First-principles data

When the reaction Al(CH3)* → Al* + CH3* on Al-terminated RuAl(100) is calculated with r2SCAN+rVV10//rev-vdW-DF2 (remark: this method puts whole depositions too far uphill), the surface reaction energy ΔE, each adsorbate in its own cell is -0.04 eV.
When vacancy-mediated Co diffusion on the Ag sublattice in 3C-silver (path: the lowest for long-range travel) is calculated with GGA-PBEsol (remark: a rival form or path lies close; this method missed its lab check), the migration barrier at a hydrostatic volumetric strain of -1.5% is 0.947 eV, the migration barrier at a hydrostatic volumetric strain of +1.5% is 0.866 eV, the migration energy at -2% biaxial strain in the (111) plane for the most favorable orientation is 0.948 eV, the migration energy at +2% biaxial strain in the (111) plane for the most favorable orientation is 0.843 eV, the activation energy for migration in the most favorable orientation, uniaxially stressed along [100] to -1% strain is 0.884 eV and the activation energy for migration in the most favorable orientation, uniaxially stressed along [100] to +1% strain is 0.851 eV.
We ran scalar-relativistic r2SCAN on the isolated neutral S–La diatomic system (lowest electronic state found, classical scattering by the repulsive part of the potential, La striking S at rest, by laboratory energy) (remark: not checked against measurements) and found that its nuclear stopping cross section at 533 eV is 750 eV Å², its nuclear stopping cross section at 1600 eV is 1350 eV Å², its nuclear stopping cross section at 5333 eV is 2200 eV Å² and its nuclear stopping cross section at 15998 eV is 3200 eV Å².
We ran LAK on r2SCAN geometries on a Ga atom (bonded to 4 O; 2.88 Å from the defect) at an O vacancy holding one H (charge -1; as H on metal; the missing O was bonded to 1 In and 3 Ga; nearest metals In at 2.0 Å, Ga at 2.1 Å, Ga at 2.2 Å, Ga at 2.4 Å and Ga at 3.2 Å) in amorphous oxide of In and Ga in the atomic ratio 1:2 (remark: such values missed their lab check; a learned potential made the glass; metals trap two of the electrons, and in HSE06 such forms are almost never as stable as charge +1) and found that its NQCC C_Q for Ga-71 is 15.0 MHz.
We ran r2SCAN+rVV10 on Si(OEt)4 adsorbed on 4H-SiC(0001), with one H on each top Si atom (coverage 0.64 per nm², intact) and found that its net QTAIM charge of the adsorbate is -0.03 e and its vacuum level shift upon adsorption is -0.17 eV.
When the gas-phase oxidative addition Ir(EtCp) + H2 → IrH2(EtCp) is calculated with CCSD(T)//ωB97X-D3(BJ) (remark: the same calculation in ωB97M-V missed its lab check on transition metals' reaction enthalpies; strong spin-orbit coupling is left out), the enthalpy of reaction at 298 K is -276.6 kJ/mol.
When Sn on Al's site at the intrinsic stacking fault on (111) in aluminum phosphide (AlP) (space group F-43m) (charge +1) is calculated with r2SCAN (VASP), the Bader charge of Sn at the site nearest the fault plane is 1.0 e, the d_min(Sn–P) at the site closest to the fault plane is 2.503 Å, the off-center displacement of Sn at the site closest to the fault plane is 0.01 Å, the Bader charge on Sn in the bulk-like region far from the fault is 1.0 e, the minimum Sn–P distance far from the fault plane is 2.502 Å and the off-center displacement of Sn far from the fault is 0.00 Å.
We ran r2SCAN-D4//ωB97X-D3(BJ) on gaseous Nb(OEt)5 (name: pentaethoxoniobium) (remark: not checked against measurements) and found that its vertical ionization energy is 8.48 eV, its adiabatic ionisation energy is 7.78 eV, its adiabatic electron affinity is 0.40 eV and its vertical photodetachment energy of the anion is 0.97 eV.
When one NH3 molecule in Si32P4O74 model of phosphosilicate glass with one phosphorus atom per eight silicon atoms (at one cell's lowest site, centred 2.26 Å from the nearest atom of the undisturbed glass, closest contact N to Si 2.00 Å, at rest) is calculated with r2SCAN+rVV10 (remark: the glass is a bond-switching model), the highest harmonic frequency of the guest (host atoms fixed) is 3520 cm^-1, the rigid-host harmonic frequency ω of guest mode 2 (in descending order of frequency) is 3510 cm^-1, the harmonic vibrational frequency of the guest's 3rd highest mode with the glass atoms frozen is 3420 cm^-1, the harmonic vibrational frequency of the guest's 4th highest mode with the glass atoms frozen is 1630 cm^-1, the harmonic vibrational frequency of the guest's 5th highest mode with the glass atoms frozen is 1620 cm^-1 and the harmonic vibrational frequency of the guest's 6th highest mode with the glass atoms frozen is 1340 cm^-1.
We ran LC-ωPBE-D3(BJ)/SMD//B3LYP-D4 on the aqueous cleavage of the Hf-O bond of Hf(OH)3-OZr(OH)3 (a cluster model of doped or mixed HfO2) by OH⁻ (3 further explicit waters, etchant at 1 mol/L, hydrolysis) (remark: this method missed its lab check; the metal has fewer neighbors than in many solids, so may react far more easily than its film; the metal may hold too few waters; ωB97M-V's barriers on metals are below measured ones; forms with a further bridge, which can be much lower, were left out) and found that its Δ‡G at 25 °C (greatest increase from the reactants or any preceding local minimum) is 52.5 kJ/mol and its log₁₀(k_TST/s⁻¹) per bond (25 °C, [etchant] = 1 M) is 3.6.
When the In(SiCl3)Cl + Cl⁺ + 2e⁻ channel in the electron ionization of gas-phase In(SiCl3)Cl2 is calculated with B2GP-PLYP-D3(BJ)//ωB97X-D3(BJ) (remark: not checked against measurements), the thermochemical threshold at 0 K is 16.62 eV.
When single Sb atom on suspended graphene with a one-ring pore (six C atoms removed) and O substituted at its 6 rim sites (where it lands) is calculated with r2SCAN+rVV10, the Bader charge of Sb is 0.04 e, the μ_Sb (Hirshfeld) is 2.84 μB, the total magnetic moment is 3 μB and the nearest-neighbour Sb–O distance is 3.78 Å.
When an O atom (bonded to 2 In and 2 Zn; 3.95 Å from the defect) at an O vacancy holding one H (charge +1; as H on metal; the missing O was bonded to 2 In and 2 Zn; nearest metals In at 2.1 Å, Zn at 2.2 Å, Zn at 2.6 Å, In at 2.6 Å and Zn at 3.3 Å) in amorphous oxide of In and Zn in the atomic ratio 2:1 is calculated with r²SCAN (remark: such values missed their lab check; a learned potential made the glass), the NQCC C_Q for ¹⁷O is 1.98 MHz and the asymmetry parameter of the nuclear quadrupole interaction is 0.76.
We ran r2SCAN+rVV10 on a free-standing (010) slab of antipolar orthorhombic (Pbca) Hf0.5Zr0.5O2 with 8 cation layers (indexed on a 10.0 × 5.2 × 5.1 Å cell, Hf and Zr in alternate planes, bare) (remark: the same calculation in HSE06 missed its lab check; the k-mesh can miss a band edge) and found that its ionisation potential from the bulk valence band maximum at the higher-vacuum-level face is 9.15 eV and its IP (bulk VBM, lower-vacuum-level side) is 8.18 eV.
We ran GGA-PBEsol on antipolar orthorhombic (Pbca) Hf0.5Zr0.5O2 co-doped with 12.5 cat.% Sc and 12.5 cat.% Ta (stress-free, one quasi-random Hf12Zr12Sc4Ta4O64 cell) (remark: not checked against measurements) and found that its pseudocubic lattice parameter, shortest axis is 4.978 Å, its intermediate edge length of the pseudocubic cell is 5.038 Å and its largest pseudocubic lattice parameter is 5.206 Å.
We ran HSE06 on r2SCAN+rVV10 geometries on wurtzite-type AlN with zinc substituted on 8.33% and silicon on 8.33% of the cation sites ((0001) film at +1% biaxial strain, one quasi-random Al40Zn4Si4N48 cell, lowest unconstrained path found for polarization reversal in 48 formula units) and found that its theoretical energy band gap (at the transition state) is 4.3 eV.